First-principles data

According to HSE06, the (Al_{Zn} + v_{In}) complex in InGaZnO₄ (indium gallium zinc oxide) (P2/m) (Ga and Zn ordered in rows, charge -1, spin 1/2, on the In site with 6 O at a mean 2.19 Å, about Cs symmetry, nucleus: Zn with 5 O at 1.96 to 2.22 Å, 2.02 Å from the atom with the most spin) (remark: the isotropic part lacks core polarization) has an a_iso(⁶⁷Zn) of -17.1 MHz and a ⁶⁷Zn anisotropic hyperfine constant b (A∥ = a + 2b) of 1.88 MHz. At the r2SCAN on HSE06 geometries level, C_{O} in zincite (zinc monoxide) (charge +1, spin 3/2, about C3v symmetry, nucleus: Zn with 4 O at 1.97 Å, 3.24 Å from the atom with the most spin) (remark: this charge is never the stable one; the isotropic part lacks core polarization) shows an a_iso(⁶⁷Zn) of -2.06 MHz and a ⁶⁷Zn anisotropic hyperfine constant b (A∥ = a + 2b) of 0.11 MHz.